Simulation summary

| formula | system | method | remark | result |
|---|---|---|---|---|
| gaseous HfCl4(NCMe) | name: (acetonitrile)tetrachlorohafnium | B2GP-PLYP-D3(BJ)//ωB97X-D3(BJ) | not checked against measurements | E(neutral) − E(anion) at the rearranged anion geometry 3.47 eV |
| gaseous Cu(MeCp)2 | name: bis(methylcyclopentadienyl)copper | r2SCAN-D4//ωB97X-D3(BJ) | not checked against measurements; the double hybrid and the other functionals disagree | vertical detachment energy of the anion 2.33 eV |